Simulation summary

[GGA-PBEsol] orthorhombic ZnSiN2 (Pna21), Fe substituting for Si, 12.5% Fe: total magnetic moment per cell = 4 μB, maximum atom-resolved spin moment = 2.815 μB
[r2SCAN meta-GGA] rutile germanium(IV) oxide (P4₂/mnm, no. 136), germanium-site tantalum (Ta_Ge), 1 of 8 replaced (remark: doubtful: differences from other cells or methods may come from unequal k-meshes, smearings or other settings): maximum atom-resolved spin moment = 0.419 μB
[HSE06 hybrid DFT] tetragonal RhPd₃ (I4/mmm, no. 139): theoretical bandgap energy = 0.00 eV
[r2SCAN meta-GGA] trigonal MgY₂Rh₃ (P3̄m1, no. 164), rhodium-site iridium (Ir_Rh) (next to 4 Mg and 4 Y), 1 of 18 replaced: mean density of states in a window of roughly ±0.4 eV centred on E_F = 0.340 states/eV per atom
[rMS-RPBEl] SrAuAg (P-6m2), (11-20) surface, 11.8 Å film (remark: doubtful: it includes the strain energy of another functional's geometry): surface energy γ = 0.68 J/m^2
[OFR2] cubic HfPtNi₄ (F4̄3m, no. 216), nickel-site manganese (Mn_Ni), 1 of 16 replaced: mean density of states in a window of roughly ±0.4 eV centred on E_F = 0.993 states/eV per atom, spin polarization P close to the Fermi level = 0.88 %, total magnetic moment per cell = 3.619 μB, maximum atom-resolved spin moment = 3.054 μB
[PBEsol+U] monoclinic Ba₄CrCuF₁₂ (C2/m, no. 12): maximum atom-resolved spin moment = 2.820 μB
[PET-MAD-S 1.6 (machine-learned potential)] monoclinic Pt₅Ge (C2/m, no. 12): volume per atom = 15.4 Å³/atom
[HSE03] tetragonal Ba₂ScPd₄Sn₃ (P4̄m2, no. 115): mean density of states in a window of roughly ±0.4 eV centred on E_F = 0.536 states/eV per atom
[HSE06 hybrid DFT] orthorhombic InGa₂NAs₂ (Imm2, no. 44): mean density of states in a window of roughly ±0.4 eV centred on E_F = 0.046 states/eV per atom
[r2SCAN meta-GGA] CsPH (P1), neutral H vacancy (3-fold site), 36-atom cell: theoretical maximum bandgap in the neighbourhood of the Fermi energy = 1.155 eV, theoretical gap between the highest occupied and lowest unoccupied levels = 1.155 eV
[GW (G0W0@PBE)] (0001) trigonal Na₃InCl₆ surface (P3̄1c, no. 163), film 12.4 angstroms in thickness: theoretical min. direct gap = 7.187 eV
[r2SCAN meta-GGA] (100) tetragonal Nb₆VPd surface (I4/mmm, no. 139), film 11.4 angstroms in thickness: mean density of states in a window of roughly ±0.2 eV centred on E_F = 1.033 states/eV per atom
[HSE06 hybrid DFT] orthorhombic Rh₅Ga₂Ge (Pbam, no. 55), neutral antisite gallium on the rhodium sublattice (Ga_Rh) (next to 4 Ga, 1 Ge and 8 Rh), periodic cell with 32 atoms: mean density of states in a window of roughly ±0.4 eV centred on E_F = 0.350 states/eV per atom
[PBEsol+SOC] (112̄0) rhombohedral RbGdO₂ surface (R3̄m, no. 166), film 5.3 angstroms in thickness: maximum atom-resolved spin moment = 6.723 μB, largest absolute orbital contribution to an atom's magnetic moment = 0.032 μB
[r2SCAN meta-GGA] tetragonal BaSrAu₂As₂ (I4̄m2, no. 119): lattice parameter along the a axis = 4.493 Å, length of lattice vector c = 15.77 Å, theoretical density = 8.018 g/cc, ⟨d_NN⟩ = 2.864 Å, avg. distance from As to its 3 NNs = 2.583 Å